With r2SCAN on HSE06 geometries, we obtain for B on N's site next to C on N's site in h-BN in P63/mmc (at the measured lattice, charge 0, spin 1/2, about C1 symmetry, nucleus: B with 1 N at 1.38 Å, 1 C at 1.50 Å and 1 B at 1.59 Å, 1.59 Å from the atom with the most spin) (remark: in a test radical the isotropic part was over 25% off the all-electron value) an isotropic ¹¹B hyperfine coupling constant of 19.5 MHz and a ¹¹B anisotropic hyperfine constant b (A∥ = a + 2b) of 10.5 MHz.